First-principles data

| compound | theory | nearest-neighbour I_ads–Ti_surf distance [Å] | I-H bond length of the adsorbed species [Å] |
|---|---|---|---|
| HI(ads) on TiSi(210) (Si-term., b < c < a) | rev-vdW-DF2 | 2.88 | 1.67 |